formula	symmetry	case	theory	remark	result
tetragonal YOCl	P4/nmm	-1.5% biaxial strain in the (001) plane	rev-vdW-DF2	-	directionally averaged hole effective mass (harmonic mean) 0.959 m0
Ru$_{6}$Ta$_{5}$Ti	#10	(010) biaxial strain, ε = -1%	AM05	-	electronic density of states near the Fermi level (within about 0.4 eV) 0.605 states/eV per atom
Sn2HfZrO6	P4/mmm	-	PBEsol	-	min. optical phonon freq. at Γ (imag. as negative) -180.7 cm-1
Hf2ZrS6	-	sheet, +2% biaxial strain in its plane	HSE06@PBE	-	ionization energy 7.0 eV
MgVGeO5	P-1	-	PBE+U	-	total magnetic moment per atom 0.1 μB/atom
FeMn3	Pm-3m	-	AM05	doubtful	electronic density of states near the Fermi level (within about 0.2 eV) 1.457 states/eV per atom; ⟨v$_{F}$⟩ 3.108 10⁵ m/s
Co$_{7}$Mo$_{4}$Ta$_{2}$	#160	-	MACE-MPA-0 (machine-learned potential)	-	cell volume per atom 13 A^3/atom
orthorhombic cadmium metastannate	-	-	PBEsol	-	cell volume per atom 12 A^3/atom
Sn$_{4}$AgAu$_{3}$	#146	-	PET-OMAD-S (machine-learned potential)	without LO-TO splitting	maximum zone-center phonon frequency (no LO-TO splitting) 142 cm-1
potassium hexachlorotungstate(IV)	#225	-	PW91	-	electronic density of states near the Fermi level (within about 0.2 eV) 1.234 states/eV per atom
In4TeSeS2	P3m1	-1.5% biaxial strain in the (0001) plane	PBE+D3(BJ)	-	cell volume per atom 29 A^3/atom
Nb2VRe	P2/m	+2% uniaxial strain along [010]	PET-OMat-S (machine-learned potential)	without LO-TO splitting	maximum zone-center phonon frequency (no LO-TO splitting) 282 cm-1
TiSSe	-	isolated sheet, +2% in-plane biaxial strain	GFN1-xTB (tight binding)	without LO-TO splitting	maximum zone-center phonon frequency (no LO-TO splitting) 293 cm-1
Co$_{3}$IrSi$_{4}$	#146	-	GFN1-xTB (tight binding)	without LO-TO splitting	maximum zone-center phonon frequency (no LO-TO splitting) 388 cm-1
wurtzite indium antimonide	-	-	PBE	-	min. optical phonon freq. at Γ (imag. as negative) 30.18 cm-1
PtHfS$_{2}$Se$_{2}$	#6	-	PBE+D3(BJ)	without LO-TO splitting	maximum zone-center phonon frequency (no LO-TO splitting) 327 cm-1